formula & space group & case & method & specific surface energy [J m⁻²] \\
\hline
CoNiSi$_{4}$(0001) surface & #166 & non-spin-polarized & r²SCAN & 1.50 \\
SrPd$_{5}$(20-21) surface & #191 & - & r²SCAN & 1.37 \\